## Ru(tmm)(CO)3 adsorbed on Ru(0001) precovered with 5.0 O per nm², 1.59 nm² cell, tmm: trimethylenemethane
optB88-vdW//rev-vdW-DF2 results
remark: the same calculation in rev-vdW-DF2 missed its lab check on clean surfaces; an adsorbed state may be short-lived
change in E_ads with respect to the pristine surface (positive = less strongly bound): 0.84 eV